formula; symmetry; functional; remark; conduction-band effective mass [m0]
monoclinic ordered Hg0.25Zn0.75S0.5Se0.5; Pm, monoclinic; PBEsol; -; 0.09
triclinic SnIn2Se5; P1, triclinic; HISS; -; 0.23
Ba3SrAsSbBr2; Pm; HSE06; doubtful; 0.44
Cs2SeI4; I4/mmm; PBEsol; -; 0.51
cubic Ca2NF; Fd-3m, cubic; r2SCAN; -; 0.48
InB4P4Sb; I-4; PBEsol; -; 0.36
tetragonal ordered Cs0.5Rb0.5I; P4/mmm, tetragonal; r2SCAN; -; 0.30
tetragonal SnAl2ZnN4; I-42m, tetragonal; HSE06; -; 0.23